DFT results

We ran r²SCAN+rVV10 on P42/nmc-phase Hf0.5Zr0.5O2 whose cation sites are 18.8% Dy and whose O sites are 4.69% vacant, the vacancies compensating the dopant (cell and ions relaxed to zero stress, single Hf13Zr13Dy6O61 SQS cell) (remark: the tetragonal cell is distorted, and is tetragonal only on average; nearer to cubic than to tetragonal) and found that its mean Born effective charge of Dy is 3.99 e, its mean Born effective charge of Hf is 5.25 e, its mean Born effective charge of Zr is 5.34 e and its mean Born effective charge of O is -2.65 e.

We ran r²SCAN+rVV10 on monoclinic (P21/c) ZrO2 with Dy on 18.8% of the cation sites and compensating vacancies on 4.69% of the O sites (stress-free, one quasi-random Zr26Dy6O61 cell) and found that its mean Born effective charge of Dy is 3.93 e, its mean Born effective charge of Zr is 5.20 e and its mean Born effective charge of O is -2.60 e.

We ran r²SCAN+rVV10 on O-deficient, Dy-doped monoclinic ZrO2 (P21/c), 12.5% of cation sites holding Dy and 3.12% of O sites empty for charge neutrality (cell and ions relaxed to zero stress, single Zr28Dy4O62 SQS cell) and found that its mean Born effective charge of Dy is 3.96 e, its mean Born effective charge of Zr is 5.23 e and its mean Born effective charge of O is -2.62 e.

When Dy-doped polar orthorhombic ZrO2 (Pca2₁) with Dy on 6.25% of cation sites and charge-compensating vacancies on 1.56% of O sites (cell and ions relaxed to zero stress, single Zr30Dy2O63 SQS cell) is calculated with r²SCAN+rVV10, the mean Born effective charge of Dy is 4.00 e, the mean Born effective charge of Zr is 5.34 e and the mean Born effective charge of O is -2.67 e.